Calculated properties

compound; space group; functional; vibrational contribution to the free energy at 50 K [meV per atom]; vibrational contribution to the free energy at 100 K [meV per atom]; vibrational contribution to the free energy at 200 K [meV per atom]; vibrational contribution to the free energy at 298 K [meV per atom]; vibrational contribution to the free energy at 600 K [meV per atom]; vibrational contribution to the free energy at 1000 K [meV per atom]
CrYS3; Pnma; DFT (r2SCAN); 41; 38; 25; 1; -113; -322
IrPdCaO6; P-31c; DFT (r2SCAN); 70; 69; 60; 45; -38; -202
zinc-blende InSb; F-43m; r²SCAN+rVV10; 20; 13; -15; -55; -222; -503
In2Rb4S5; P-1; r²SCAN+rVV10; 24; 17; -10; -48; -209; -481
LaOI (lanthanum oxyiodide); P4/nmm; r²SCAN+rVV10; 35; 30; 9; -22; -159; -400
NiSnF4; P-1; r²SCAN+U; 44; 41; 27; 3; -110; -319
Ir2ZrK3O9; P63/mmc; DFT (r2SCAN); 58; 56; 44; 25; -72; -258
Zn2MgP2; P-3m1; DFT (r2SCAN); 36; 32; 16; -11; -136; -361